Calculated properties

crystal	system	functional	remark	result
GaN(0001):F (3 F per 4 top Ga)	ligand transfer F* + TiCl4 → Cl* + TiFCl3, which hands Cl to a top Ga atom (originally bonded to 3 N and 3 F), 1.40 nm² surface cell	RPBE//r²SCAN+rVV10	not checked against measurements; the polar slab has an unscreened field	energy of the most stable bound state found, relative to the separated reactants -1.29 eV
AlF3	recoiling F atom, α-AlF3 structure, bonded to 2 Al, 176-atom cell at 0 K, kicked about 3° off [0001], 54° from pointing at a bonded neighbour, on a line that passes 0.8 Å from the F atom 4.1 Å ahead, one trajectory after a recoil of 15.7 eV	HSE06 on r²SCAN geometries	not checked against measurements	excess energy of the relaxed damaged cell over the undamaged cell 5.47 eV
amorphous multicomponent oxide with In, Ga and Zn cations in a mole ratio of 5:1:3	O atom (bonded to 3 In and 1 Zn at 1.98 to 2.41 Å), non-defective cell, melt-quench realization 5	HSE06 on r²SCAN geometries	such values missed their lab check; a learned potential made the glass	¹⁷O quadrupole coupling C_Q (eQV_zz/h) 2.76 MHz
Si at the Ga site near the GaN(0001) interface with Al2O3 on top	interface 1 (Al2O3 on Ga-polar GaN(0001)), 3.5 Å into the GaN	r²SCAN	one site in one model; shallow levels aren't counted	thermodynamically stable charge state for all Fermi levels in the GaN gap 1 e